r2SCAN run on CaZnBi2 in P4/nmm, (102) surface finished: r2SCAN E_ads(H2, molecular) = -0.13 eV
r2SCAN run on brezinaite (Cr3S4) in C2/m, monoclinic, (20-1) surface plane finished: r2SCAN E_ads(H2, molecular) = -0.15 eV
r2SCAN run on Cd4TeSe3 in Pmm2, orthorhombic, (010) surface plane finished: r2SCAN E_ads(H2, molecular) = -0.06 eV
r2SCAN run on BaCu4As2 in R-3m, rhombohedral, (0001) surface plane finished: r2SCAN E_ads(H2, molecular) = -0.07 eV
r2SCAN run on strontium digallide (SrGa2) in P6/mmm, hexagonal, (10-11) surface plane finished: r2SCAN E_ads(H2, molecular) = -0.08 eV
r2SCAN run on InRu2O6 in P-3m1, trigonal, (0001) surface plane finished: r2SCAN E_ads(H2, molecular) = -0.06 eV
r2SCAN run on Zn2GeTe4 in I-42m, tetragonal, (101) surface plane finished: r2SCAN E_ads(H2, molecular) = -0.06 eV
r2SCAN run on Sc3SiSe2 in Immm, (010) surface finished: r2SCAN E_ads(H2, molecular) = -0.19 eV
r2SCAN run on Ba2CuO3 in Immm, orthorhombic, (001) surface plane finished: r2SCAN E_ads(H2, molecular) = -0.11 eV
r2SCAN run on pyrite-type MgSe2, (100) surface plane finished: r2SCAN E_ads(H2, molecular) = -0.09 eV
r2SCAN run on Ce2Ni5C3 in P4/mbm, (001) surface finished: r2SCAN E_ads(H2, molecular) = -0.17 eV
r2SCAN run on Y3GaO in Cmcm, orthorhombic, (010) surface plane finished: r2SCAN E_ads(H2, molecular) = -0.26 eV
r2SCAN run on beta-aluminum titanate in Cmcm, orthorhombic, (011) surface plane finished: r2SCAN E_ads(H2, molecular) = -0.07 eV
r2SCAN run on Ti2NbO6 in P42/mnm, (110) surface finished: r2SCAN E_ads(H2, molecular) = -0.16 eV
r2SCAN run on BiTi8O7 in Cmmm, (010) surface finished: r2SCAN E_ads(H2, molecular) = -0.19 eV
r2SCAN run on olivine-type Mg2SiS4 in Pnma, (100) surface finished: r2SCAN E_ads(H2, molecular) = -0.06 eV